At the transition-state theory on HSE06-D3(BJ)//r2SCAN+rVV10 level, the reaction Ru(EtCp)2 → Ru(EtCp)* + EtCp* (Ru(EtCp)2 = bis(ethylcyclopentadienyl)ruthenium) on La2O3(0001) (hexagonal, hydroxylated, 10.0 OH/nm²) (1.20 nm² surface unit cell, gas-phase pressure of 10 Pa) (remark: r2SCAN+rVV10 missed its lab check on sticking probabilities; crowded by its periodic images; the product can fall back, so it assumes a further step that takes 1 s; the saddle covers only part of the step; the slab has a lower form; the surface has many forms, and lower ones may exist; with estimated vibrations) shows a base-10 logarithm of the per-site net rate in s⁻¹ at 150 °C, assuming no competing reactions of -27.1, a base-10 logarithm of the per-site net rate in s⁻¹ at 250 °C, assuming no competing reactions of -24.5, a base-10 logarithm of the per-site net rate in s⁻¹ at 350 °C, assuming no competing reactions of -22.9 and a base-10 logarithm of the per-site net rate in s⁻¹ at 450 °C, assuming no competing reactions of -21.8.

According to transition-state theory on HSE06-D3(BJ)//r2SCAN+rVV10, the reaction [C4H9S]* + HfCl4 → Cl* + [C4H9S]HfCl3 at a full inhibitor layer of butanethiol (bound by BuSH + NH2* → C4H9S* + NH3; 3.4 per nm²) on silicon (100)-(2×1) surface in which every dimer carries one NH2 group and one hydrogen atom (NH2 always on the same side of the row) (1.18 nm² surface unit cell, gas-phase pressure of 10 Pa) (remark: not checked against measurements; an unconfirmed saddle; with estimated vibrations) has an Arrhenius Ea of the reaction from the adsorbed state at 250 °C of 1.44 eV, a log10 of the rate constant from the adsorbed state in s⁻¹ at 250 °C of -0.8, a log10 of the reverse rate constant in s⁻¹ at 250 °C of 6.9 and a log10 of the reaction probability per surface collision at 250 °C of -7.8.

At the rev-vdW-DF2//r2SCAN+rVV10 level, the reaction [C6H6N]* + Mo(cht)(CO)3 → [C6H6N]Mo(cht)(CO)2* + CO (Mo(cht)(CO)3 = tricarbonyl(cycloheptatriene)molybdenum) at a full inhibitor layer of aniline (bound by aniline → C6H6N* + ½ H2; 4.5 per nm²) on clean (100)-oriented TiN surface (surface cell area 1.78 nm²) (remark: not checked against measurements; from a constrained structure, not a true saddle) shows an apparent barrier (transition state vs. separated reactants) of 5.00 eV and an activation barrier relative to the adsorbed state of 5.44 eV.

At the r2SCAN+rVV10 level, HfCl4 adsorbed on Cl- and NH-capped β-Si3N4(0001) (6.0 and 6.0 sites/nm², respectively) (surface cell area 1.50 nm²) (remark: not checked against measurements) shows a molecular E_ads, negative for exothermic adsorption of -0.33 eV.

At the optB88-vdW//r2SCAN+rVV10 level, tetrakis(dimethylamido)hafnium adsorbed on GaN(0001), with OH on three in four of the top Ga atoms and H2O on the rest (1.05 nm² cell) (remark: not checked against measurements; a lower, reacted state exists; the polar slab has an unscreened field; the slab has a lower form) shows a molecular E_ads, negative for exothermic adsorption of -1.16 eV.

According to optB88-vdW//r2SCAN+rVV10, the reaction SiMe2(NMe2)2 → SiMe2(NMe2)* + NMe2* (SiMe2(NMe2)2 = bis(dimethylamino)dimethylsilane) on w-CoO(0001) with a bridging OH density of 5.7 × 10¹⁴ cm⁻² (Co native oxide model) (surface cell area 1.40 nm²) (remark: r2SCAN+rVV10 missed its lab check on barriers; this method nearly closes the oxide's gap) has an apparent barrier (transition state vs. separated reactants) of -0.26 eV.

According to rev-vdW-DF2//r2SCAN+rVV10, the reaction [C4H10Si]H* + Ru(EtCp)2 → [C4H10Si]Ru(EtCp)* + EtCpH (Ru(EtCp)2 = bis(ethylcyclopentadienyl)ruthenium) at a full inhibitor layer of butylsilane (bound by SiH3(nBu) → SiC4H11* + ½ H2; 6.1 per nm²), less one molecule per cell, on bare Cu(111) (1.48 nm² cell) (remark: not checked against measurements; from a constrained structure, not a true saddle; its electronic state is in doubt) has an apparent barrier (transition state vs. separated reactants) of 5.53 eV and an activation barrier relative to the adsorbed state of 6.28 eV.

At the transition-state theory on ωB97M-V//r2SCAN+rVV10 level, the reaction C6H15OSi* + H2O → C6H16OSi + OH* at a full inhibitor layer of butyl(dimethylamino)dimethylsilane (bound by SiMe2(nBu)(NMe2) + H* → SiC6H15* + C2H7N; 2.5 per nm²) on a-HfO2 with an OH site density of 6.7 sites/nm² (1.19 nm² surface unit cell, gas-phase pressure of 10 Pa) (remark: r2SCAN+rVV10 missed its lab check on layers' densities and losses; crowded by its periodic images; one patch of a glass that a learned potential made; other bonds change too) shows a log10 of the reverse rate constant in s⁻¹ at 250 °C of 11.1.